First-principles data

YBiO2F2 (space group P-4m2) | SevenNet-0 (machine-learned potential) | enthalpy of formation -2.8 eV atom⁻¹
BiInCd$_{2}$O$_{6}$ (space group R3, #146) | PBEsol | enthalpy of formation -1.2 eV atom⁻¹
Ag4HClBr2 (space group P2/m) | HSE06 | enthalpy of formation -0.3 eV atom⁻¹
PbZn$_{2}$O$_{4}$ (space group Cmmm, #65) | r2SCAN | enthalpy of formation -1.4 eV atom⁻¹
Cd$_{2}$NaCsSb$_{2}$ (space group P-3m1, #164) | r2SCAN | enthalpy of formation -0.5 eV atom⁻¹
PtIrMo$_{6}$ (space group Pm-3, #200) | vdW-DF-C09 (remark: doubtful: it includes the strain energy of another functional's geometry) | enthalpy of formation -0.1 eV atom⁻¹
ordered PbSe$_{1.5}$S$_{0.5}$ (space group Fmm2, #42) | RPA@r2SCAN | enthalpy of formation -0.4 eV atom⁻¹
AlAg$_{2}$NaF$_{6}$ (space group R-3, #148) | PBEsol | enthalpy of formation -2.3 eV atom⁻¹
NiAu3 (space group I4/mmm) | WC | enthalpy of formation 0.1 eV atom⁻¹
CaCu2As2 (space group P-3m1) | MS-B86bl | enthalpy of formation -0.4 eV atom⁻¹
Ga$_{2}$InNi$_{3}$Ti$_{3}$ (space group Amm2, #38) | r2SCAN | enthalpy of formation -0.5 eV atom⁻¹
Al$_{2}$Pt$_{4}$HfY (space group P-6m2, #187) | r2SCAN | enthalpy of formation -1.2 eV atom⁻¹
Mo$_{5}$Ta$_{3}$ (space group Fmmm, #69) | BEEF-vdW | enthalpy of formation -0.1 eV atom⁻¹
LuBa$_{2}$AsO$_{6}$ (space group Fm-3m, #225) | SevenNet-l3i5+D3(BJ) (machine-learned potential) | enthalpy of formation -2.7 eV atom⁻¹
Zr$_{2}$GeN (space group P6$_{3}$/mmc, #194) | SevenNet-l3i5 (machine-learned potential) | enthalpy of formation -1.3 eV atom⁻¹
BeSnGe2P4 (space group I-4) | HSE06 | enthalpy of formation 0.1 eV atom⁻¹